Simulation summary

a neutral Ga atom interacting with a neutral Ru atom in vacuum (lowest state found, E(AB) − E(A) − E(B)) was studied in scalar-relativistic PBE0 (remark: not checked against measurements), where its interaction energy at a separation of 1.3 Å equals 36.16 eV, its interaction energy at a separation of 1.4 Å equals 22.41 eV, its interaction energy at a separation of 1.5 Å equals 13.27 eV, its interaction energy at a separation of 1.6 Å equals 7.255 eV, its interaction energy at a separation of 1.8 Å equals 1.082 eV and its interaction energy at a separation of 2 Å equals -1.177 eV.
Within scalar-relativistic PBE0, a neutral N atom interacting with a neutral V atom in vacuum (lowest state found, E(AB) − E(A) − E(B)) (remark: not checked against measurements) is found to have an interaction energy at a separation of 0.1 Å of 11619.0 eV, an interaction energy at a separation of 0.125 Å of 8127.4 eV, an interaction energy at a separation of 0.15 Å of 5955.8 eV, an interaction energy at a separation of 0.2 Å of 3452.8 eV, an interaction energy at a separation of 0.25 Å of 2144.2 eV and an interaction energy at a separation of 0.3 Å of 1412.7 eV.
Within scalar-relativistic PBE0, a neutral H atom interacting with a neutral Mg atom in vacuum (lowest state found, E(AB) − E(A) − E(B)) (remark: not checked against measurements) is found to have an interaction energy at a separation of 1.2 Å of 1.003 eV, an interaction energy at a separation of 1.3 Å of -0.044 eV and an interaction energy at a separation of 1.4 Å of -0.713 eV.
a neutral Pd atom interacting with a neutral Xe atom in vacuum (lowest state found, E(AB) − E(A) − E(B)) was studied in scalar-relativistic MP2 (remark: not checked against measurements), where its interaction energy at a separation of 0.35 Å equals 9192.8 eV, its interaction energy at a separation of 0.4 Å equals 6381.8 eV, its interaction energy at a separation of 0.45 Å equals 4627.6 eV, its interaction energy at a separation of 0.5 Å equals 3438.9 eV, its interaction energy at a separation of 0.6 Å equals 1952.2 eV and its interaction energy at a separation of 0.7 Å equals 1131.6 eV.
Within scalar-relativistic Hartree-Fock, a neutral Ne atom interacting with a neutral Cd atom in vacuum (lowest state found, E(AB) − E(A) − E(B)) (remark: not checked against measurements) is found to have an interaction energy at a separation of 3 Å of 0.135 eV.
Within scalar-relativistic r2SCAN, an isolated pair of neutral He and Ba atoms (lowest electronic state found, relative to the separate atoms) (remark: not checked against measurements) is found to have an interaction energy at a separation of 1.4 Å of 8.682 eV, an interaction energy at a separation of 1.5 Å of 6.254 eV, an interaction energy at a separation of 1.6 Å of 4.488 eV, an interaction energy at a separation of 1.8 Å of 2.306 eV, an interaction energy at a separation of 2 Å of 1.220 eV and an interaction energy at a separation of 2.2 Å of 0.700 eV.
Within scalar-relativistic Hartree-Fock, a neutral Cl atom interacting with a neutral Br atom in vacuum (lowest state found, E(AB) − E(A) − E(B)) (remark: not checked against measurements) is found to have an interaction energy at a separation of 1.1 Å of 75.92 eV, an interaction energy at a separation of 1.2 Å of 48.69 eV, an interaction energy at a separation of 1.3 Å of 30.59 eV, an interaction energy at a separation of 1.4 Å of 18.73 eV, an interaction energy at a separation of 1.5 Å of 11.03 eV and an interaction energy at a separation of 1.6 Å of 6.088 eV.
Within scalar-relativistic MP2, an isolated pair of neutral Mg and Au atoms (lowest electronic state found, relative to the separate atoms) (remark: not checked against measurements) is found to have an interaction energy at a separation of 1.2 Å of 49.50 eV, an interaction energy at a separation of 1.3 Å of 31.69 eV, an interaction energy at a separation of 1.4 Å of 20.18 eV, an interaction energy at a separation of 1.5 Å of 12.62 eV, an interaction energy at a separation of 1.6 Å of 7.588 eV and an interaction energy at a separation of 1.8 Å of 1.917 eV.
Within scalar-relativistic ωB97M-V, a neutral Se atom interacting with a neutral Cs atom in vacuum (lowest state found, E(AB) − E(A) − E(B)) (remark: not checked against measurements) is found to have an interaction energy at a separation of 1.3 Å of 74.31 eV, an interaction energy at a separation of 1.4 Å of 50.90 eV, an interaction energy at a separation of 1.5 Å of 34.71 eV, an interaction energy at a separation of 1.6 Å of 23.59 eV, an interaction energy at a separation of 1.8 Å of 10.53 eV and an interaction energy at a separation of 2 Å of 3.972 eV.
a neutral Sr atom interacting with a neutral Mo atom in vacuum (lowest state found, E(AB) − E(A) − E(B)) was studied in scalar-relativistic Hartree-Fock (remark: not checked against measurements), where its interaction energy at a separation of 0.8 Å equals 499.8 eV, its interaction energy at a separation of 0.9 Å equals 319.5 eV, its interaction energy at a separation of 1 Å equals 206.7 eV, its interaction energy at a separation of 1.1 Å equals 134.7 eV, its interaction energy at a separation of 1.2 Å equals 89.31 eV and its interaction energy at a separation of 1.3 Å equals 60.25 eV.
Within scalar-relativistic PBE0, a neutral Co atom interacting with a neutral Tl atom in vacuum (lowest state found, E(AB) − E(A) − E(B)) (remark: not checked against measurements; lacks spin-orbit coupling, which matters here) is found to have an interaction energy at a separation of 1.6 Å of 13.47 eV, an interaction energy at a separation of 1.8 Å of 4.881 eV, an interaction energy at a separation of 2 Å of 1.019 eV, an interaction energy at a separation of 2.2 Å of -0.676 eV and an interaction energy at a separation of 2.4 Å of -1.345 eV.
a neutral Cl atom interacting with a neutral Cd atom in vacuum (lowest state found, E(AB) − E(A) − E(B)) was studied in scalar-relativistic CCSD(T) (remark: not checked against measurements), where its interaction energy at a separation of 0.8 Å equals 310.9 eV, its interaction energy at a separation of 0.9 Å equals 189.9 eV, its interaction energy at a separation of 1 Å equals 120.3 eV, its interaction energy at a separation of 1.1 Å equals 78.52 eV, its interaction energy at a separation of 1.2 Å equals 51.96 eV and its interaction energy at a separation of 1.3 Å equals 34.33 eV.